Simulation summary

At the optB88-vdW on rev-vdW-DF2 geometries level, an ordered monolayer of the thiol C8H18S (R-SH → RS* + ½ H2, R = octyl) on bare Cu(111) substrate (5.21 molecules/nm², 2 per cell) (remark: not checked against measurements; noisy by about 0.05 eV) shows a bare-surface work function Φ0 of 5.08 eV.